DFT results

[r²SCAN+rVV10] α-cristobalite SiO2(101) surface with 4.9 single silanol groups/nm², reaction O-SiH3* + O → O-SiH2* + OH (hydrogen abstraction by a radical; following O-H* + SiH3(NiPr2) → O-SiH3* + HNiPr2; the grafted Si is bonded to one O of the surface), periodic cell with a 1.63 nm² cross section (remark: not checked against measurements; no saddle was found): activation barrier (from the start of the path) = 0.00 eV, overall barrier (largest rise from any state to a later one, desorption included) = 0.52 eV
[HSE06-D3(BJ)//r²SCAN+rVV10] slab of Ge(111) whose top-layer atoms are each capped with one H, etch step (*Ge)GeF3 + HF(g) → *GeH + GeF4(g) (HF breaking the last Ge-Ge back bond), periodic slab with a lateral area of 1.25 nm² (remark: r2SCAN+rVV10 missed its lab check on barriers): activation barrier (from the adsorbed state) = 2.23 eV, transition-state energy (relative to the separated reactants) = 1.90 eV, reverse barrier (from the adsorbed products) = 1.40 eV